First-principles data

When YPt2Cu3 in Imm2 is calculated with MACE-MPA-0 (machine-learned potential), the shear modulus (Hill average) is 48.91 GPa, the Young's modulus (Hill average) is 130.1 GPa, the Poisson's ratio (Hill average) is 0.330, the longitudinal speed of sound in a polycrystal is 4.109 km/s, the transverse speed of sound in a polycrystal is 2.071 km/s and the elastic Debye temperature is 272.9 K.
We ran MACE-MPA-0+D3(BJ) (machine-learned potential) on Cs6Ag3AuI2 in I4mm and found that its shear modulus (Hill average) is 7.16 GPa, its Young's modulus (Hill average) is 17.75 GPa, its highest zone-centre vibration of the computed cell is 77.37 cm⁻¹, its energy of mixing from Cs3Au2I and Cs3Ag2I in the P4/mmm structure is 1.023 meV/atom, its Poisson's ratio (Hill average) is 0.239 and its longitudinal speed of sound in a polycrystal is 2.029 km/s.
We ran Stillinger-Weber (force field) on CdHg$_{3}$Se$_{8}$Zn$_{4}$ in P3m1 and found that its shear modulus (Hill average) is 24.49 GPa, its Young's modulus (Hill average) is 64.60 GPa, its elastic constant C11 is 103.0 GPa, its elastic constant C12 is 46.18 GPa, its elastic constant C13 is 37.67 GPa and its elastic constant C33 is 88.96 GPa.
We ran DFT-PBEsol on AsCsGaH in P3m1 and found that its shear modulus (Hill average) is 21.56 GPa, its Young's modulus (Hill average) is 53.46 GPa, its elastic constant C11 is 79.85 GPa, its elastic constant C12 is 22.13 GPa and its elastic constant C13 is 18.46 GPa.
When BaCaSe2 in P4/mmm is calculated with DFT-PBEsol, the shear modulus (Hill average) is 26.31 GPa, the Young's modulus (Hill average) is 66.00 GPa, the highest zone-centre vibration of the computed cell is 164.7 cm⁻¹, the energy of mixing from BaSe and CaSe in the Fm-3m structure is 102.2 meV/atom, the Poisson's ratio (Hill average) is 0.254 and the longitudinal speed of sound in a polycrystal is 4.207 km/s.
We ran PET-OMAD-S (machine-learned potential) on Na$_{2}$Se$_{4}$SnZr in P2/m and found that its shear modulus (Hill average) is 25.50 GPa, its Young's modulus (Hill average) is 62.56 GPa, its Poisson's ratio (Hill average) is 0.227, its longitudinal speed of sound in a polycrystal is 3.848 km/s, its transverse speed of sound in a polycrystal is 2.287 km/s and its elastic Debye temperature is 260.1 K.
When In3AlSbAs3 in Pmm2 is calculated with PET-OMAD-S (machine-learned potential), the shear modulus (Hill average) is 25.81 GPa, the Young's modulus (Hill average) is 66.63 GPa, the Poisson's ratio (Hill average) is 0.291, the Vickers hardness (empirical estimate) is 3.897 GPa, the longitudinal speed of sound in a polycrystal is 4.080 km/s and the transverse speed of sound in a polycrystal is 2.216 km/s.
We ran PET-MAD-S 1.6 (machine-learned potential) on SbSiTi in P4/nmm and found that its shear modulus (Hill average) is 81.96 GPa, its Young's modulus (Hill average) is 194.3 GPa, its elastic constant C11 is 174.5 GPa, its elastic constant C12 is 80.56 GPa, its elastic constant C13 is 56.26 GPa and its elastic constant C33 is 190.8 GPa.